Computed values

We ran r2SCAN on the (1 1 0) facet of NbRhSb (F-43m) (film 6.5 angstroms in thickness) and found that its γ_surf is 1.2 J/m².